Computed values

Crystal, Symmetry, Method, Bulk modulus K [GPa]
Al₅In₂As₅Sb₂, R3m, PET-MAD-S 1.6 (machine-learned potential), 59
MgCa₂O₃, P3̄m1, rigid-ion Morse (force field), 130
NaBr₃, P1̄, PET-OMAD-S (machine-learned potential), 7
ZnNiTe, P4/nmm, DFT (PBEsol), 93